Relaxed structures from a DFT study of interstitial H at the (101) twin boundary in monoclinic HfO2

They can include metastable forms and reference structures, such as a clean host or a free molecule. Learned potentials proposed many of the starting structures, and made any amorphous part.

A periodic cell (1 H, 80 Hf and 160 O atoms, charge +1), relaxed in r2SCAN:
241
Lattice="5.1817 7.9432 0 -5.1817 7.9432 0 0 0 33.8204" pbc="T T T"
Hf -2.704 7.964 0.139
Hf 2.478 7.964 0.14
O -3.828 5.999 0.206
O 1.354 5.999 0.206
O -1.032 9.142 0.324
O 4.149 9.142 0.324
O -1.587 6.887 1.517
O 3.594 6.887 1.517
O 1.259 3.825 1.584
Hf -0.179 5.446 1.641
O 1.259 11.768 1.584
Hf -0.179 13.389 1.64
Hf 0.209 2.001 1.754
O -1.36 3.699 1.847
Hf 0.21 9.945 1.753
O -1.36 11.642 1.846
O -3.604 8.411 1.928
O 1.577 8.412 1.928
O 1.284 5.871 3.177
O -0.981 8.956 3.151
O 4.2 8.955 3.151
O 1.284 13.814 3.176
Hf -2.354 7.471 3.369
Hf 2.826 7.471 3.369
Hf 2.395 4.043 3.459
Hf 2.397 11.986 3.46
O 0.98 2.584 3.701
O -1.241 5.657 3.679
O 0.981 10.528 3.702
O -1.241 13.601 3.677
O -1.639 3.017 4.828
O -1.641 10.96 4.826
O -3.846 7.915 4.852
O 1.334 7.914 4.856
Hf -0.204 1.59 5.033
Hf -0.205 9.535 5.032
Hf 0.232 6.094 5.148
Hf 0.234 14.038 5.14
O -1.321 7.707 5.347
O 3.86 7.706 5.347
O 1.7 4.702 5.38
O 1.702 12.648 5.381
O 1.278 2.028 6.542
O -0.872 5.021 6.521
O 1.28 9.974 6.543
O -0.877 12.967 6.515
Hf -2.351 3.641 6.724
Hf -2.357 11.581 6.724
Hf -2.794 8.154 6.822
Hf 2.384 8.152 6.822
O -1.241 9.76 7.03
O 3.941 9.756 7.035
O -4.278 6.781 7.072
O 0.907 6.773 7.079
O 1.349 4.075 8.23
O -1.686 7.062 8.181
O 3.48 7.059 8.187
O 1.349 12.034 8.226
Hf -0.198 5.68 8.414
Hf -0.209 13.634 8.393
Hf 0.234 2.257 8.509
Hf 0.241 10.209 8.499
O -1.322 3.852 8.726
O -1.318 11.801 8.724
O -3.449 8.841 8.758
O 1.728 8.833 8.756
O 1.282 6.116 9.929
O -3.892 6.155 9.901
O -0.839 9.097 9.859
O 4.326 9.091 9.884
Hf -2.321 7.748 10.068
Hf 2.812 7.733 10.081
Hf -2.802 4.305 10.19
Hf 2.399 4.295 10.203
O 0.879 2.956 10.447
O -1.243 5.905 10.399
O 0.894 10.876 10.433
O -1.226 13.857 10.394
O -1.708 3.224 11.562
O -3.804 8.219 11.574
O 1.357 8.179 11.6
O -1.718 11.121 11.567
Hf -0.225 1.861 11.771
Hf -0.209 9.77 11.769
Hf 0.283 14.408 11.775
Hf 0.236 6.348 11.894
O -1.302 7.946 12.086
O 3.884 7.931 12.1
O 1.645 12.89 12.12
O 1.746 4.973 12.153
H -0.015 12.462 13.041
O -0.76 13.085 13.147
O -0.927 5.316 13.228
O 1.256 2.277 13.268
O 1.241 10.244 13.264
Hf -2.369 3.894 13.47
Hf -2.478 11.742 13.495
Hf -2.797 8.386 13.572
Hf 2.365 8.411 13.561
O -1.269 2.054 13.761
O 0.97 6.949 13.796
O -4.228 6.952 13.763
O -1.272 9.984 13.777
O -1.584 7.438 15.009
O 3.585 7.382 14.971
O 1.337 4.225 15.092
O 1.339 12.209 15.056
Hf -0.192 5.924 15.186
Hf -0.146 13.892 15.236
Hf 0.17 2.47 15.325
Hf 0.195 10.433 15.302
O -1.281 12.084 15.316
O -1.273 4.103 15.36
O -3.574 8.994 15.422
O 1.62 9.004 15.424
O -4.117 6.741 16.625
O 1.059 6.724 16.605
O 3.858 9.848 16.729
O -1.329 9.883 16.72
Hf -2.446 7.93 16.811
Hf 2.726 7.896 16.801
Hf -2.453 3.958 17.085
O -1.329 5.916 17.116
Hf -2.458 11.897 17.065
O -1.31 13.851 17.122
O 1.053 2.773 17.235
O 1.045 10.742 17.217
O 1.618 5.027 18.425
O 1.618 12.976 18.433
O -1.218 8.094 18.49
O 3.956 8.078 18.494
Hf 0.209 6.468 18.568
Hf 0.21 14.413 18.598
Hf -0.172 1.958 18.688
O -3.781 8.213 18.743
O 1.403 8.211 18.721
Hf -0.171 9.918 18.681
O -1.548 3.491 18.83
O -1.55 11.439 18.827
O 1.021 2.953 20.056
O -1.256 6.042 20.077
O 3.926 6.038 20.085
O 1.026 10.897 20.053
Hf -2.793 4.448 20.307
Hf 2.386 4.444 20.3
Hf -2.358 7.881 20.392
Hf 2.816 7.875 20.39
O -3.914 6.26 20.585
O 1.269 6.259 20.576
O -0.941 9.336 20.604
O 4.24 9.328 20.608
O -3.517 8.894 21.732
O 1.661 8.894 21.729
O -1.3 4 21.756
O -1.301 11.942 21.757
Hf 0.237 2.384 21.966
Hf 0.237 10.33 21.966
Hf -0.199 5.826 22.076
Hf -0.203 13.768 22.081
O 1.354 4.208 22.249
O 1.355 12.15 22.249
O -1.669 7.217 22.282
O 3.509 7.216 22.283
O -1.248 1.945 23.446
O -4.263 6.884 23.426
O 0.919 6.884 23.424
O -1.247 9.887 23.445
Hf -2.797 8.277 23.656
Hf 2.384 8.278 23.655
Hf -2.353 3.768 23.759
Hf -2.354 11.71 23.758
O 1.275 2.153 23.935
O 1.275 10.097 23.935
O -0.874 5.146 23.977
O -0.874 13.088 23.979
O 1.713 4.843 25.098
O -1.317 7.832 25.127
O 3.865 7.832 25.127
O 1.713 12.787 25.098
Hf 0.235 6.226 25.341
Hf 0.236 14.17 25.343
Hf -0.206 1.717 25.434
Hf -0.206 9.66 25.434
O -3.835 8.051 25.63
O 1.347 8.051 25.629
O -1.688 3.096 25.66
O -1.688 11.039 25.66
O 0.906 2.794 26.78
O -1.246 5.786 26.821
O 0.907 10.738 26.78
O -1.246 13.729 26.821
Hf 2.382 4.175 27.018
Hf 2.382 12.118 27.018
Hf -2.354 7.609 27.12
Hf 2.827 7.609 27.12
O -3.905 5.995 27.311
O 1.277 5.995 27.311
O -0.885 8.999 27.333
O 4.297 8.999 27.333
O -1.324 3.733 28.507
O -3.485 8.667 28.475
O 1.696 8.667 28.475
O -1.324 11.676 28.507
Hf 0.23 2.117 28.699
Hf 0.23 10.061 28.699
Hf -0.208 5.558 28.81
Hf -0.208 13.501 28.81
O 1.331 3.939 28.999
O -1.637 6.99 29.026
O 3.545 6.99 29.026
O 1.331 11.882 28.999
O -4.204 6.549 30.152
O 0.978 6.549 30.152
O -1.243 9.626 30.176
O 3.939 9.626 30.176
Hf -2.79 8.009 30.383
Hf 2.392 8.009 30.383
Hf -2.358 11.438 30.473
Hf 2.824 11.439 30.473
O -0.99 4.985 30.702
O -3.899 9.841 30.677
O 1.283 9.841 30.677
O -0.99 12.928 30.702
O 1.574 4.437 31.926
O 1.574 12.381 31.926
O -1.367 7.671 32.014
O 3.815 7.671 32.014
Hf 0.205 5.971 32.09
Hf 0.206 13.914 32.089
Hf -0.182 1.472 32.201
Hf -0.182 9.415 32.201
O -1.588 2.914 32.333
O -3.929 7.795 32.267
O 1.253 7.795 32.267
O -1.588 10.857 32.333
O -1.031 5.166 33.53
O -1.032 13.109 33.529
O -3.826 9.966 33.647
O 1.355 9.966 33.648
Hf 2.478 3.989 33.702
Hf 2.478 11.933 33.702

A periodic cell (1 H, 80 Hf and 160 O atoms, charge +1), relaxed in r2SCAN:
241
Lattice="5.1817 7.9432 0 -5.1817 7.9432 0 0 0 33.8204" pbc="T T T"
Hf -2.743 7.962 0.13
Hf 2.438 7.962 0.13
O -3.867 5.997 0.198
O 1.314 5.997 0.198
O -1.072 9.141 0.316
O 4.11 9.14 0.316
O -1.627 6.886 1.509
O 3.555 6.885 1.509
O 1.22 3.823 1.575
Hf -0.219 5.444 1.629
O 1.22 11.766 1.576
Hf -0.218 13.388 1.631
Hf 0.17 2 1.744
Hf 0.17 9.943 1.744
O -1.399 3.697 1.839
O -1.398 11.641 1.84
O -3.644 8.409 1.919
O 1.538 8.409 1.919
O -1.022 8.956 3.143
O 4.161 8.954 3.143
O 1.244 5.87 3.167
O 1.243 13.813 3.169
Hf -2.396 7.471 3.359
Hf 2.787 7.471 3.361
Hf 2.355 11.986 3.45
Hf 2.357 4.041 3.45
O 0.943 2.581 3.693
O -1.283 5.657 3.67
O 0.943 10.524 3.693
O -1.283 13.601 3.672
O -1.681 3.017 4.819
O -3.887 7.913 4.846
O 1.296 7.914 4.845
O -1.677 10.963 4.82
Hf -0.246 1.592 5.024
Hf -0.244 9.534 5.024
Hf 0.195 6.095 5.128
Hf 0.191 14.037 5.137
O -1.361 7.708 5.339
O 3.821 7.707 5.343
O 1.658 4.7 5.369
O 1.654 12.641 5.372
O 1.237 2.031 6.534
O -0.919 5.026 6.503
O 1.239 9.965 6.541
O -0.921 12.975 6.516
Hf -2.393 11.589 6.716
Hf 2.785 11.584 6.714
Hf -2.838 8.154 6.811
Hf 2.348 8.151 6.821
O -1.286 9.762 7.029
O 3.897 9.761 7.026
O -4.313 6.773 7.066
O 0.873 6.769 7.06
O 1.314 4.091 8.216
O -1.734 7.07 8.178
O 3.453 7.074 8.196
O 1.305 12.019 8.218
Hf -0.244 5.693 8.383
Hf -0.242 13.641 8.405
Hf 0.196 2.273 8.489
Hf 0.195 10.198 8.498
O -1.355 3.866 8.713
O -3.51 8.828 8.744
O -1.353 11.809 8.73
O 1.669 8.812 8.757
O -3.948 6.124 9.907
O 1.223 6.125 9.915
O -0.904 9.107 9.876
O 4.275 9.134 9.866
Hf -2.411 7.753 10.068
Hf 2.797 7.756 10.09
Hf 2.364 4.323 10.195
Hf 2.34 12.243 10.183
O 0.894 2.938 10.421
O -1.297 5.916 10.382
O 0.893 10.843 10.425
O -1.293 13.873 10.408
O -1.688 3.27 11.565
O -3.853 8.18 11.592
O -1.699 11.185 11.559
O 1.318 8.15 11.652
Hf -0.208 1.877 11.757
Hf 0.136 6.356 11.805
Hf -0.223 9.79 11.77
Hf 0.196 14.304 11.89
O -1.316 7.949 12.094
O 3.865 7.999 12.083
O 1.634 12.881 12.106
O 1.64 4.967 12.162
O 1.263 10.263 13.246
O -1.005 13.315 13.24
O 1.257 2.274 13.259
O -0.955 5.394 13.261
Hf -2.398 3.945 13.46
Hf -2.368 11.784 13.47
H 1.703 6.083 13.569
Hf -2.823 8.395 13.559
Hf 2.438 8.536 13.553
O -1.274 2.098 13.756
O 1.136 6.829 13.841
O -4.189 6.916 13.788
O -1.258 9.986 13.753
O -1.545 7.478 15.014
O 3.625 7.507 15.001
O 1.353 4.25 15.077
O 1.353 12.186 15.098
Hf -0.214 13.883 15.18
Hf 0.192 2.491 15.305
Hf -0.266 5.905 15.265
Hf 0.179 10.435 15.306
O -1.263 12.046 15.343
O -1.272 4.104 15.364
O -3.583 8.993 15.412
O 1.557 8.96 15.382
O -4.153 6.74 16.609
O 1.017 6.733 16.624
O -1.358 9.885 16.731
O 3.822 9.875 16.717
Hf -2.486 7.923 16.809
Hf 2.699 7.909 16.794
Hf -2.494 3.93 17.069
O -1.373 5.907 17.115
O 3.809 5.923 17.087
Hf -2.477 11.894 17.062
O 1.029 2.772 17.219
O 1.042 10.675 17.221
O 1.582 5.018 18.421
O 1.565 12.948 18.416
O -1.252 8.081 18.488
O 3.926 8.084 18.48
Hf 0.188 6.469 18.591
Hf 0.179 14.41 18.563
Hf -0.209 1.964 18.675
O -3.812 8.208 18.73
O 1.367 8.206 18.746
Hf -0.209 9.905 18.681
O -1.578 3.494 18.83
O -1.568 11.449 18.825
O 0.994 2.945 20.047
O -1.291 6.036 20.076
O 3.892 6.04 20.07
O 0.992 10.887 20.052
Hf -2.832 4.441 20.294
Hf 2.355 4.44 20.293
Hf -2.398 7.873 20.387
Hf 2.789 7.875 20.384
O -3.948 6.254 20.567
O 1.234 6.251 20.574
O -0.981 9.331 20.602
O 4.207 9.329 20.598
O -3.556 8.887 21.726
O 1.628 8.887 21.727
O -1.334 11.94 21.75
O -1.337 3.995 21.75
Hf 0.204 2.381 21.958
Hf 0.204 10.324 21.959
Hf -0.237 5.819 22.072
Hf -0.235 13.765 22.068
O 1.319 4.202 22.242
O 1.319 12.148 22.242
O -1.705 7.212 22.277
O 3.477 7.211 22.277
O -4.298 6.879 23.418
O 0.883 6.878 23.419
O -1.283 9.884 23.439
O 3.899 9.883 23.439
Hf -2.834 8.273 23.649
Hf 2.348 8.272 23.648
Hf -2.389 3.763 23.75
Hf -2.388 11.707 23.75
O 1.24 2.15 23.929
O 1.24 10.093 23.929
O -0.909 5.14 23.972
O -0.909 13.085 23.97
O 1.677 4.84 25.091
O -1.352 7.827 25.121
O 3.829 7.827 25.12
O 1.677 12.782 25.091
Hf 0.2 6.222 25.335
Hf 0.199 14.165 25.333
Hf -0.242 1.713 25.425
Hf -0.242 9.656 25.426
O -3.871 8.047 25.622
O 1.311 8.047 25.622
O -1.724 3.091 25.653
O -1.724 11.035 25.653
O 0.87 2.791 26.773
O -1.283 5.782 26.814
O 0.87 10.734 26.773
O -1.283 13.725 26.814
Hf 2.346 4.171 27.009
Hf 2.346 12.114 27.009
Hf -2.391 7.605 27.112
Hf 2.791 7.605 27.112
O 1.24 5.992 27.304
O -0.922 8.995 27.326
O 4.26 8.995 27.326
O 1.24 13.935 27.303
O -1.361 3.729 28.5
O -3.522 8.664 28.467
O 1.66 8.664 28.467
O -1.361 11.672 28.5
Hf 0.193 2.114 28.69
Hf 0.193 10.057 28.69
Hf -0.245 5.554 28.801
Hf -0.245 13.497 28.801
O 1.294 3.936 28.992
O -1.674 6.986 29.019
O 3.508 6.986 29.019
O 1.294 11.879 28.992
O -4.242 6.546 30.144
O 0.94 6.546 30.144
O -1.28 9.623 30.169
O 3.902 9.623 30.169
Hf -2.828 8.006 30.374
Hf 2.354 8.006 30.374
Hf -2.396 11.435 30.464
Hf 2.786 11.435 30.464
O -1.028 4.982 30.695
O -3.937 9.838 30.67
O 1.245 9.838 30.67
O -1.028 12.925 30.695
O 1.535 4.435 31.918
O 1.535 12.378 31.918
O -1.406 7.668 32.007
O 3.776 7.668 32.007
Hf 0.167 5.968 32.08
Hf 0.167 13.912 32.081
Hf -0.221 1.469 32.191
Hf -0.221 9.412 32.192
O -1.627 2.912 32.326
O -3.968 7.792 32.258
O 1.214 7.793 32.258
O -1.626 10.855 32.326
O -1.071 5.164 33.521
O -1.071 13.107 33.522
O 1.317 2.02 33.64
O 1.317 9.964 33.64
Hf 2.439 3.987 33.693
Hf 2.439 11.93 33.693

A periodic cell (1 H, 80 Hf and 160 O atoms, charge +1), relaxed in r2SCAN:
241
Lattice="5.1817 7.9432 0 -5.1817 7.9432 0 0 0 33.8204" pbc="T T T"
O 0.468 5.247 0.228
O 0.468 13.191 0.228
O -2.327 10.046 0.347
O 2.855 10.046 0.347
Hf -1.204 4.069 0.407
Hf -1.204 12.012 0.407
O -2.327 6.073 0.725
O 2.855 6.073 0.725
Hf -1.203 8.04 0.665
Hf 3.978 8.04 0.665
O 0.468 1.274 0.842
O 0.468 9.217 0.842
O -0.088 6.962 2.037
O -0.087 14.905 2.037
O -2.426 3.899 2.105
O -2.426 11.842 2.105
Hf 1.319 5.519 2.165
Hf 1.319 13.462 2.165
Hf -3.474 10.018 2.277
Hf 1.708 10.018 2.277
O 0.136 3.773 2.359
O -2.106 8.485 2.446
O 3.076 8.485 2.446
O 0.136 11.716 2.359
O 0.515 1.084 3.668
O -2.398 5.942 3.695
O 2.783 5.943 3.695
O 0.515 9.027 3.668
Hf -0.857 7.54 3.893
Hf 4.325 7.54 3.893
Hf -1.288 4.112 3.983
Hf -1.288 12.055 3.982
O 0.258 5.726 4.193
O -2.703 10.596 4.22
O 2.478 10.596 4.22
O 0.258 13.669 4.194
O -0.139 3.085 5.343
O -0.139 11.028 5.343
O -2.349 7.981 5.372
O 2.833 7.982 5.372
Hf -3.888 9.599 5.555
Hf 1.294 9.599 5.555
Hf -3.45 6.16 5.667
Hf 1.732 6.16 5.665
O -1.982 4.768 5.897
O -5.004 7.772 5.863
O 0.177 7.772 5.862
O -1.982 12.712 5.897
O 0.621 5.09 7.033
O 0.621 13.033 7.034
O -2.404 10.034 7.06
O 2.778 10.034 7.06
Hf -0.854 3.703 7.244
Hf -0.854 11.647 7.243
Hf -1.298 8.214 7.346
Hf 3.885 8.214 7.347
O 0.256 1.878 7.548
O 0.256 9.822 7.548
O -2.777 6.837 7.59
O 2.405 6.838 7.59
O -2.334 4.142 8.741
O -0.195 7.126 8.706
O -2.334 12.085 8.742
O -0.192 15.068 8.708
Hf 1.293 5.753 8.925
Hf 1.296 13.695 8.929
Hf -3.447 10.261 9.025
Hf 1.736 10.262 9.022
O 0.183 3.921 9.239
O 0.185 11.863 9.238
O -1.962 8.886 9.273
O 3.221 8.887 9.272
O 0.638 1.222 10.392
O -2.408 6.186 10.432
O 2.777 6.189 10.426
O 0.638 9.165 10.389
Hf -0.858 7.798 10.605
Hf 4.33 7.801 10.605
Hf -1.296 4.366 10.706
Hf -1.297 12.306 10.702
O 0.254 5.973 10.916
O -2.772 10.921 10.95
O 2.409 10.926 10.949
O 0.253 13.914 10.924
O -0.181 3.286 12.075
O -2.331 8.229 12.115
O 2.856 8.244 12.112
O -0.183 11.222 12.073
Hf -3.882 9.848 12.291
Hf 1.301 9.845 12.28
Hf -3.449 6.413 12.398
Hf 1.748 6.417 12.376
O -2 5.003 12.638
O 3.185 4.991 12.625
O -4.989 8.02 12.616
O 0.192 8.023 12.613
O 0.598 5.381 13.733
O -2.414 10.262 13.8
O 2.786 10.284 13.799
O 0.582 13.314 13.772
Hf -0.844 3.972 13.962
Hf -0.859 11.893 13.958
Hf -1.299 8.457 14.071
Hf 3.893 8.462 14.08
O 0.239 2.13 14.294
O -2.71 7.02 14.319
O 2.504 6.994 14.289
O 0.261 10.075 14.286
O -0.113 7.443 15.491
O -2.324 12.266 15.524
O -0.059 15.477 15.524
O -2.283 4.339 15.578
Hf 1.308 6.007 15.637
Hf -3.878 5.997 15.686
Hf 1.778 10.54 15.721
Hf -3.472 10.493 15.796
O 0.266 4.195 15.89
O 3.04 8.987 15.976
O -2.007 9.089 16.003
O 0.217 12.101 15.967
H -0.518 10.073 16.636
O 2.769 6.474 17.103
O -2.638 6.756 17.128
O 0.268 9.702 17.072
O 0.17 1.999 17.231
Hf -0.957 7.842 17.347
Hf 4.261 8.037 17.347
Hf -1.303 12.516 17.453
Hf -0.966 4.019 17.579
O 0.219 6.047 17.637
O 2.525 10.821 17.716
O -2.654 10.932 17.704
O 0.158 14.056 17.663
O -2.028 5.139 18.942
O -4.864 8.215 19.036
O 0.268 8.245 19.023
O 2.933 5.105 19.132
Hf -3.473 6.561 19.107
Hf 1.666 6.623 19.139
O -0.153 11.611 19.128
O -2.272 8.286 19.226
O 2.935 8.254 19.163
Hf -3.817 10.033 19.193
Hf 1.209 10.16 19.181
O -0.041 3.59 19.34
O 2.473 11.033 20.541
O 0.235 6.171 20.602
O -2.596 10.925 20.588
O 0.23 14.074 20.585
Hf -1.288 4.544 20.816
Hf -1.293 12.476 20.837
Hf -0.877 8.01 20.92
Hf 4.324 7.989 20.899
O 0.54 1.532 21.121
O -2.415 6.355 21.097
O 0.488 9.529 21.101
O 2.782 6.409 21.164
O 3.15 9.01 22.227
O 0.211 4.121 22.266
O -2.057 8.958 22.27
O 0.214 12.058 22.277
Hf -3.45 10.427 22.486
Hf 1.73 10.437 22.482
Hf 1.307 5.946 22.608
Hf 1.303 13.879 22.602
O -2.319 4.295 22.757
O -0.139 7.363 22.793
O -2.323 12.244 22.761
O -0.142 15.295 22.787
O 0.25 2.056 23.964
O -2.733 6.956 23.952
O 2.439 6.982 23.957
O 0.252 9.995 23.96
Hf -1.298 8.378 24.186
Hf 3.889 8.387 24.172
Hf -0.851 3.875 24.281
Hf -0.852 11.814 24.285
O 0.619 5.262 24.498
O -2.404 10.193 24.458
O 2.776 10.194 24.451
O 0.616 13.204 24.494
O -1.98 4.926 25.622
O 3.203 4.931 25.621
O -4.995 7.934 25.638
O 0.189 7.933 25.647
Hf -3.443 6.323 25.869
Hf 1.74 6.328 25.872
Hf -3.886 9.761 25.959
Hf 1.3 9.759 25.958
O -0.181 3.2 26.178
O -2.333 8.145 26.151
O 2.852 8.152 26.153
O -0.18 11.142 26.178
O 0.255 5.881 27.34
O -2.766 10.825 27.303
O 2.415 10.825 27.304
O 0.254 13.825 27.338
Hf -1.298 4.268 27.545
Hf -1.298 12.212 27.545
Hf -0.851 7.704 27.646
Hf 4.33 7.705 27.644
O -2.403 6.086 27.831
O 2.779 6.088 27.832
O 0.616 1.151 27.851
O 0.615 9.095 27.853
O 0.179 3.822 29.025
O -1.988 8.752 28.997
O 3.195 8.753 28.997
O 0.179 11.766 29.025
Hf -3.449 10.151 29.225
Hf 1.733 10.15 29.225
Hf 1.293 5.647 29.336
Hf 1.294 13.591 29.335
O -2.348 4.027 29.521
O -0.134 7.081 29.547
O -2.348 11.97 29.52
O -0.134 15.024 29.546
O 0.258 1.769 30.695
O -2.699 6.633 30.673
O 2.483 6.633 30.673
O 0.258 9.713 30.695
Hf -1.288 8.096 30.91
Hf 3.894 8.095 30.909
Hf -0.856 3.581 30.998
Hf -0.856 11.525 30.998
O 0.513 5.07 31.222
O -2.398 9.925 31.198
O 2.784 9.925 31.198
O 0.513 13.013 31.222
O -2.107 4.518 32.446
O -2.107 12.461 32.446
O -5.045 7.752 32.528
O 0.137 7.752 32.528
Hf -3.474 6.052 32.615
Hf 1.708 6.052 32.615
Hf -3.862 9.497 32.727
Hf 1.32 9.497 32.727
O -2.426 7.876 32.789
O 2.756 7.876 32.789
O -0.087 2.996 32.855
O -0.087 10.939 32.855

A periodic cell (80 Hf and 160 O atoms), relaxed in r2SCAN:
240
Lattice="5.1817 7.9432 0 -5.1817 7.9432 0 0 0 33.8204" pbc="T T T"
O 0.467 5.248 0.227
O 0.467 13.191 0.227
O -2.328 10.047 0.345
O 2.854 10.047 0.345
Hf -1.206 4.07 0.407
Hf -1.205 12.013 0.407
O -2.328 6.074 0.725
O 2.854 6.074 0.725
Hf -1.204 8.04 0.665
Hf 3.977 8.04 0.665
O 0.467 1.274 0.841
O 0.467 9.217 0.841
O -0.089 6.962 2.035
O -0.089 14.905 2.035
O -2.428 3.899 2.103
O -2.428 11.843 2.103
Hf 1.317 5.52 2.167
Hf 1.317 13.463 2.167
Hf -3.477 10.019 2.279
Hf 1.705 10.018 2.279
O 0.134 3.774 2.357
O -2.107 8.487 2.445
O 3.075 8.487 2.445
O 0.134 11.717 2.357
O 0.512 1.085 3.666
O -2.4 5.943 3.692
O 2.782 5.943 3.692
O 0.512 9.028 3.666
Hf -0.859 7.541 3.897
Hf 4.323 7.541 3.896
Hf -1.29 4.111 3.987
Hf -1.29 12.054 3.987
O 0.256 5.727 4.191
O -2.708 10.597 4.218
O 2.474 10.597 4.218
O 0.257 13.671 4.191
O -0.141 3.086 5.34
O -0.14 11.03 5.34
O -2.352 7.982 5.368
O 2.83 7.982 5.368
Hf -3.891 9.6 5.561
Hf 1.291 9.599 5.561
Hf -3.453 6.16 5.673
Hf 1.729 6.16 5.672
O -1.983 4.77 5.894
O -5.007 7.774 5.86
O 0.174 7.775 5.86
O -1.983 12.713 5.894
O 0.615 5.091 7.03
O 0.615 13.036 7.031
O -2.407 10.036 7.055
O 2.775 10.036 7.056
Hf -0.858 3.703 7.253
Hf -0.856 11.647 7.252
Hf -1.3 8.214 7.355
Hf 3.881 8.213 7.355
O 0.253 1.881 7.544
O 0.253 9.825 7.544
O -2.783 6.839 7.588
O 2.399 6.838 7.587
O -2.338 4.144 8.737
O -0.194 7.128 8.702
O -2.338 12.087 8.735
O -0.193 15.071 8.703
Hf 1.29 5.751 8.936
Hf 1.292 13.696 8.94
Hf -3.45 10.261 9.033
Hf 1.732 10.26 9.035
O 0.179 3.923 9.235
O 0.181 11.868 9.234
O -1.962 8.889 9.269
O 3.22 8.888 9.268
O 0.628 1.228 10.384
O -2.411 6.188 10.428
O 2.772 6.189 10.422
O 0.63 9.17 10.385
Hf -0.858 7.8 10.618
Hf 4.325 7.801 10.618
Hf -1.301 4.365 10.72
Hf -1.299 12.306 10.718
O 0.25 5.975 10.912
O -2.782 10.928 10.943
O 2.404 10.926 10.945
O 0.25 13.92 10.918
O -0.19 3.288 12.076
O -2.336 8.237 12.105
O 2.851 8.242 12.106
O -0.176 11.232 12.069
Hf 1.302 9.847 12.303
Hf -3.891 9.855 12.3
Hf -3.452 6.415 12.411
Hf 1.741 6.41 12.393
O -2.007 4.998 12.635
O 3.189 4.995 12.625
O -4.993 8.029 12.609
O 0.189 8.028 12.602
O 0.581 5.379 13.735
O -2.421 10.279 13.775
O 2.776 10.276 13.801
O 0.577 13.329 13.768
Hf -0.876 3.962 13.99
Hf -0.85 11.894 13.979
Hf -1.305 8.477 14.073
Hf 3.887 8.469 14.091
O 0.233 2.136 14.291
O -2.698 7.015 14.305
O 2.496 6.999 14.286
O 0.248 10.077 14.274
O -0.1 7.473 15.472
O -2.32 12.256 15.524
O -0.045 15.474 15.516
O -2.297 4.332 15.598
Hf 1.308 6.01 15.65
Hf -3.839 5.996 15.704
Hf -3.476 10.494 15.8
Hf 1.698 10.49 15.819
O 0.261 4.201 15.887
O 0.226 12.119 15.948
O 3.066 8.99 15.976
O -2.043 9.093 15.966
O 2.79 6.462 17.086
O -2.608 6.807 17.125
O 0.182 1.991 17.233
O 0.398 9.659 17.162
Hf -0.903 7.993 17.308
Hf 4.262 8.009 17.328
Hf -1.256 12.429 17.457
Hf -0.967 4.047 17.574
O 0.24 6.085 17.613
O -2.673 10.936 17.716
O 2.566 10.852 17.747
O 0.193 14.032 17.658
O -2.006 5.169 18.949
O -4.899 8.205 19.037
O 2.99 5.134 19.117
Hf -3.448 6.588 19.077
Hf 1.657 6.601 19.111
O 0.223 8.195 19.09
Hf 1.207 10.092 19.128
O -0.155 11.582 19.145
Hf 1.347 2.078 19.185
O 2.896 8.254 19.16
O -0.041 3.601 19.338
O -2.303 8.335 19.251
O 2.479 11.03 20.537
O 0.262 6.144 20.622
O -2.631 10.955 20.589
O 0.254 14.072 20.589
Hf -1.292 4.53 20.805
Hf -1.279 12.461 20.818
Hf -0.875 7.988 20.92
Hf 4.318 7.967 20.887
O 0.531 1.521 21.123
O -2.398 6.361 21.105
O 0.483 9.528 21.104
O 2.802 6.394 21.177
O 3.153 8.999 22.23
O 0.204 4.109 22.281
O -2.045 8.972 22.274
O 0.214 12.06 22.286
Hf 1.731 10.431 22.447
Hf -3.453 10.422 22.474
Hf 1.314 5.93 22.595
Hf 1.307 13.875 22.584
O -2.323 4.298 22.763
O -0.132 7.356 22.803
O -2.322 12.236 22.771
O -0.137 15.293 22.789
O 0.252 2.05 23.97
O -2.738 6.962 23.952
O 2.436 6.978 23.96
O 0.255 9.995 23.963
Hf -1.295 8.378 24.176
Hf 3.889 8.381 24.158
Hf -0.852 3.868 24.268
Hf -0.848 11.81 24.272
O 0.619 5.256 24.503
O -2.403 10.192 24.468
O 2.78 10.19 24.453
O 0.614 13.206 24.496
O -1.975 4.927 25.622
O 3.21 4.931 25.623
O -4.996 7.932 25.643
O 0.189 7.932 25.651
Hf -3.442 6.32 25.857
Hf 1.741 6.323 25.861
Hf -3.886 9.757 25.949
Hf 1.302 9.756 25.943
O -0.178 3.198 26.182
O -2.333 8.144 26.155
O 2.851 8.15 26.156
O -0.175 11.142 26.181
O 0.256 5.881 27.343
O -2.769 10.825 27.306
O 2.413 10.825 27.304
O 0.256 13.825 27.341
Hf -1.297 4.266 27.535
Hf -1.296 12.208 27.535
Hf -0.85 7.702 27.638
Hf 4.33 7.702 27.635
O -2.402 6.085 27.834
O 2.78 6.086 27.835
O 0.614 1.15 27.855
O 0.614 9.095 27.854
O 0.179 3.822 29.027
O -1.985 8.753 28.998
O 3.198 8.754 28.997
O 0.179 11.766 29.027
Hf -3.449 10.149 29.219
Hf 1.733 10.148 29.217
Hf 1.294 5.646 29.329
Hf 1.294 13.59 29.328
O -2.348 4.026 29.523
O -0.132 7.08 29.548
O -2.348 11.97 29.523
O -0.133 15.023 29.547
O 0.259 1.77 30.696
O -2.701 6.634 30.673
O 2.48 6.633 30.673
O 0.259 9.714 30.696
Hf -1.289 8.094 30.905
Hf 3.893 8.094 30.904
Hf -0.856 3.581 30.994
Hf -0.856 11.525 30.994
O 0.511 5.07 31.223
O -2.398 9.925 31.2
O 2.784 9.925 31.2
O 0.512 13.013 31.222
O -2.107 4.519 32.446
O -2.107 12.462 32.446
O -5.046 7.752 32.528
O 0.136 7.752 32.528
Hf -3.475 6.052 32.613
Hf 1.707 6.052 32.613
Hf -3.863 9.497 32.723
Hf 1.319 9.497 32.723
O -2.427 7.876 32.789
O 2.755 7.875 32.789
O -0.087 2.996 32.855
O -0.087 10.939 32.855
